Q: What does r²SCAN+U give for monoclinic LiCoP3O9 (P21, No. 4) (element: Li)?
A: The energy above rivals once emptied of Li is 56 meV per atom.